Computed values

* Zn6SeSTe4 (I222), -1.6% biaxial strain in the (010) plane: hybrid DFT (HSE06) lattice constant a 4.188 Å, lattice constant b 7.204 Å, lattice constant c 18.58 Å, density 6.005 g/cm³, mean distance to the nearest neighbour 2.552 Å, shortest distance from S to its first shell of neighbours 2.442 Å
* Au$_2$SnSb (R3m, rhombohedral): DFT (r2SCAN) lattice constant a 4.176 Å, lattice constant c 18.79 Å, density 11.14 g/cm³, mean distance to the nearest neighbour 2.852 Å
* Nb$_5$Ag (Cmmm, orthorhombic), -1.5% strain applied along the [100] axis: DFT (r2SCAN) lattice constant a 4.617 Å, lattice constant b 13.59 Å, lattice constant c 3.396 Å, density 8.920 g/cm³, mean distance to the nearest neighbour 2.807 Å, shortest distance from Nb to its first shell of neighbours 2.784 Å
* Cd$_2$I$_3$Cl$_3$ (C2, monoclinic), +1% isotropic strain within the (001) plane: DFT (PBEsol) lattice constant a 12.74 Å, lattice constant b 6.545 Å, lattice constant c 10.23 Å, density 3.461 g/cm³, mean distance to the nearest neighbour 2.572 Å, shortest distance from Cl to its first shell of neighbours 2.489 Å
* LiAgAl$_2$S$_4$ (I-42m, tetragonal): DFT (r2SCAN) lattice constant a 5.257 Å, lattice constant c 11.78 Å, density 3.029 g/cm³, mean distance to the nearest neighbour 2.325 Å, mean distance from Al to its 4 nearest neighbours 2.274 Å
* Mg$_5$SSe$_4$ (Immm, orthorhombic), +3.6% strain applied along the [010] axis: DFT (r2SCAN) lattice constant a 3.795 Å, lattice constant b 5.609 Å, lattice constant c 18.99 Å, density 3.857 g/cm³, mean distance to the nearest neighbour 2.663 Å, shortest distance from Se to its first shell of neighbours 2.674 Å
* GeGaSbS (P3m1): r2SCAN+D3(BJ) lattice constant a 3.880 Å, lattice constant c 7.907 Å, density 4.770 g/cm³, mean distance to the nearest neighbour 2.458 Å, mean distance from S to its 3 nearest neighbours 2.415 Å
* In4P2AsSb (I-42m): DFT (r2SCAN) lattice constant a 6.116 Å, lattice constant c 12.24 Å, density 5.208 g/cm³, mean distance to the nearest neighbour 2.623 Å
* PbHfO$_3$ (Ima2, orthorhombic): hybrid DFT (HSE06) lattice constant a 5.527 Å, lattice constant b 9.916 Å, lattice constant c 5.563 Å, density 9.449 g/cm³, mean distance to the nearest neighbour 2.120 Å
* Pt$_3$Ni$_2$Au (P4/mmm, tetragonal): DFT (PBEsol) lattice constant a 2.732 Å, lattice constant c 11.16 Å, density 17.92 g/cm³, mean distance to the nearest neighbour 2.608 Å
* Sc$_5$AlN$_6$ (P2/m, monoclinic): DFT (r2SCAN) lattice constant a 5.450 Å, lattice constant b 3.140 Å, lattice constant c 7.689 Å, density 4.237 g/cm³, mean distance to the nearest neighbour 2.197 Å, β of the conventional cell 90.25 °
* As2OSeS (P1), -2.4% (010) biaxial strain: r2SCAN+D3(BJ) lattice constant a 4.258 Å, lattice constant b 5.574 Å, lattice constant c 8.825 Å, density 4.439 g/cm³, mean distance to the nearest neighbour 2.113 Å, shortest distance from As to its first shell of neighbours 1.791 Å
* CaAg3Ga2 (Cmmm), +2% biaxial strain in the (001) plane: DFT (r2SCAN) lattice constant a 5.407 Å, lattice constant b 9.945 Å, lattice constant c 4.462 Å, density 6.964 g/cm³, mean distance to the nearest neighbour 2.808 Å, shortest distance from Ag to its first shell of neighbours 2.704 Å
* Li$_2$LuO$_6$Br (R-3, rhombohedral), at 8 GPa: DFT (r2SCAN) lattice constant a 4.888 Å, lattice constant c 14.38 Å, density 6.105 g/cm³, mean distance to the nearest neighbour 1.830 Å, mean distance from the Br site to its 6 nearest neighbours 1.764 Å
* Ge$_2$S$_3$Te (P3m1, trigonal): r2SCAN+rVV10 lattice constant a 3.442 Å, lattice constant c 12.71 Å, density 4.699 g/cm³, mean distance to the nearest neighbour 2.509 Å
* SrCu$_2$O$_3$ (Pmmn, orthorhombic), -0.5% strain applied along the [001] axis: DFT (PBEsol) lattice constant a 3.912 Å, lattice constant b 11.43 Å, lattice constant c 3.476 Å, density 5.613 g/cm³, mean distance to the nearest neighbour 2.005 Å, shortest distance from Sr to its first shell of neighbours 2.608 Å